non-crystalline InGaZnO4 formed by cooling at 3 kelvin per picosecond, O atom (bonded to 2 In and 2 Zn at 2.09 to 2.13 Å), defect-free, melt-quenched sample 8 | HSE06 on r2SCAN geometries (remark: such values missed their lab check; a learned potential made the glass) | ¹⁷O C_Q: 3.90 MHz